Simulation summary

TiAuZn2 (F-43m), (110) surface, 8.8 Å film / r2SCAN / work function Φ 4.56 eV
tetragonal Ti$_{2}$Ta$_{5}$ (#139), (100) surface plane, film thickness 8.2 Å / r2SCAN / surface energy γ 2.34 J/m^2